compound, case, method, remark, NQCC C_Q for ¹⁷O [MHz], ηQ
InGaZnO4 in the amorphous phase, "O atom (bonded to 4 In; 2.43 Å from the defect) at an O vacancy (charge +2; the missing O was bonded to 3 In and 1 Zn; nearest metals In at 2.1 Å, Zn at 2.2 Å, In at 2.4 Å, In at 2.9 Å and Ga at 3.0 Å)", r²SCAN, such values missed their lab check; a learned potential made the glass, -2.42, 0.60